Simulation summary

interstitial H in amorphous In-Al-Zn oxide (In:Al:Zn = 3:1:2), 154-atom sample no. 6
functional: HSE06 (relaxed in HSE06)
remark: a learned potential made the glass; not checked against measurements; the RPA puts such levels lower in energy
transition level below conduction band (+1/-1, between each charge's most stable site, counting only the hydride at -1): -0.81 eV
transition level below conduction band (+1/-1, between each charge's most stable site): -0.45 eV